Within PBE, ZrTi2VC4 (Pmmm) is found to have a density of states within about 0.2 eV of the Fermi level of 0.322 states/eV per atom.
Within PBE, Hf2Zr2NbN5 (I4/mmm, #139) (under 10 GPa) is found to have a density of states within about 0.2 eV of the Fermi level of 0.299 states/eV per atom.